First-principles data

formula & space group & case & method & remark & A$_{iso}$(¹³⁹La) [MHz] & lanthanum-139 axial hyperfine parameter b (with A∥ = a + 2b) [MHz] \\
\hline
A-lanthanum oxide & - & complex formed by Hf substituting for La and a La monovacancy, charge -1, spin 1/2, about C1 symmetry, nucleus: La with 7 O at 2.38 to 2.79 Å, 2.57 Å from the atom with the most spin & HSE06 & this charge is never the stable one; not fully relaxed; the isotropic part lacks core polarization & -11.6 & 1.33 \\
alpha-alumina & R$\bar{3}$c, no. 167 & complex formed by La substituting for Al and Si substituting for Al, charge 0, spin 1/2, about C1 symmetry, nucleus: La with 9 O at 2.09 to 2.97 Å, part of the defect, 2.94 Å from the atom with the most spin & PBEsol on HSE06 geometries & this charge is never the stable one; the isotropic part lacks core polarization & 58.2 & 4.75 \\